Formula & Space group & Case & Theory & Calculated smallest direct gap [eV] \\
\hline
CaPb$_2$Te$_3$(11$\bar{2}$0) surface & P$\bar{3}$m1, trigonal & t$_{film}$ = 11.3 Å & hybrid DFT (HSE06) & 1.298 \\
ordered In$_{0.25}$Al$_{0.75}$As & P3m1, trigonal & - & DFT (LDA) & 0.820 \\